r²SCAN run on magnesium titanium molybdenum oxide MgTiMoO6 (P42nm) finished: NN Mo–O separation = 1.89 angstrom, NN Ti–O separation = 1.94 angstrom, NN Mg–O separation = 2.05 angstrom
r2SCAN+U+rVV10 run on iron tin bromide Fe2SnBr8 (C2/m) finished: NN Fe–Br separation = 2.30 angstrom, NN Sn–Br separation = 2.94 angstrom
r2SCAN+rVV10 run on C6H12N2O7Te (P-1) finished: NN H–O separation = 0.98 angstrom, NN H–N separation = 1.01 angstrom, NN C–H separation = 1.08 angstrom, NN C–O separation = 1.25 angstrom, NN C–N separation = 1.33 angstrom, smallest carbon–carbon separation d_min = 1.39 angstrom
r²SCAN run on radium lead fluoride Ra2PbF6 (Immm) finished: NN Pb–F separation = 2.58 angstrom, NN Ra–F separation = 2.74 angstrom
r2SCAN+rVV10 run on C2H8CdCl2N4S2 (Pmn21) finished: NN N–H separation = 1.01 angstrom, NN C–N separation = 1.32 angstrom, NN C–S separation = 1.72 angstrom, NN H–Cl separation = 2.23 angstrom, NN Cd–S separation = 2.51 angstrom
r²SCAN run on ZnCu2SiTe2S2 (Fmm2) finished: NN Si–S separation = 2.20 angstrom, NN Cu–S separation = 2.30 angstrom, NN Zn–S separation = 2.47 angstrom, NN Si–Te separation = 2.50 angstrom
r²SCAN run on niobium vanadium silicide Nb5V5Si6 (Pm) finished: smallest vanadium–vanadium separation d_min = 2.47 angstrom, NN V–Si separation = 2.50 angstrom, NN Nb–Si separation = 2.55 angstrom
r2SCAN+rVV10 run on Cs6ZnS4 (P63mc) finished: NN Zn–S separation = 2.42 angstrom, NN Cs–S separation = 3.37 angstrom
r²SCAN run on intermetallic Co3Zn22 (C2/m) finished: NN Co–Zn separation = 2.46 angstrom, smallest zinc–zinc separation d_min = 2.52 angstrom
r2SCAN+rVV10 run on BrCl3F4 (P-1) finished: NN Br–F separation = 1.73 angstrom, smallest chlorine–chlorine separation d_min = 2.00 angstrom
r²SCAN run on ZrCu2Se2S (C2/m) finished: NN Cu–S separation = 2.28 angstrom, NN Cu–Se separation = 2.38 angstrom, NN Zr–S separation = 2.43 angstrom
r2SCAN+rVV10 run on cesium thallium tin bromide Cs2Tl2SnBr6 (C2/m) finished: NN Sn–Br separation = 2.98 angstrom, NN Tl–Br separation = 3.22 angstrom, NN Cs–Br separation = 3.53 angstrom
r²SCAN run on rubidium titanium molybdenum nitride Rb2TiMoN4 (I-4) finished: NN Mo–N separation = 1.85 angstrom, NN Ti–N separation = 1.90 angstrom, NN Rb–N separation = 3.07 angstrom
r2SCAN+U run on orthorhombic La2CoO4 (Cmce) finished: NN Co–O separation = 1.98 angstrom, NN La–O separation = 2.32 angstrom
r²SCAN run on intermetallic Ba5Sr2Zn (Pbam) finished: NN Sr–Zn separation = 3.50 angstrom, NN Ba–Zn separation = 3.53 angstrom, smallest barium–barium separation d_min = 4.29 angstrom
r2SCAN+rVV10 run on C6H6Br2Cl2CuN4 (P21/c) finished: NN N–H separation = 1.02 angstrom, NN C–H separation = 1.08 angstrom, NN C–N separation = 1.34 angstrom, smallest carbon–carbon separation d_min = 1.38 angstrom, NN C–Br separation = 1.87 angstrom, NN Cu–N separation = 1.97 angstrom
r²SCAN run on palladium platinum telluride Pd3PtTe (C2/m) finished: NN Pd–Te separation = 2.61 angstrom, NN Pt–Te separation = 2.61 angstrom
r²SCAN run on americium (P63/mmc) finished: smallest americium–americium separation d_min = 3.62 angstrom
r²SCAN run on cesium copper ruthenium oxide CsCuRu2O8 (R-3) finished: NN Ru–O separation = 1.73 angstrom, NN Cu–O separation = 2.02 angstrom, NN Cs–O separation = 3.12 angstrom
r²SCAN run on sodium barium gadolinium fluoride Na2BaGdF8 (I-4m2) finished: NN Gd–F separation = 2.30 angstrom, NN Na–F separation = 2.48 angstrom, NN Ba–F separation = 2.59 angstrom
r²SCAN run on SrYAu (P4/nmm) finished: NN Y–Au separation = 2.94 angstrom, NN Sr–Au separation = 3.23 angstrom
r²SCAN run on intermetallic SrCa6Ni2 (Immm) finished: smallest nickel–nickel separation d_min = 2.30 angstrom, NN Ca–Ni separation = 2.86 angstrom, NN Sr–Ca separation = 3.55 angstrom
r²SCAN run on Hf6FeGa2 (P-62m) finished: NN Hf–Fe separation = 2.56 angstrom, NN Hf–Ga separation = 2.90 angstrom
r²SCAN run on silver copper oxide AgCuO2 (P63/mmc) finished: NN Cu–O separation = 1.99 angstrom, NN Ag–O separation = 2.07 angstrom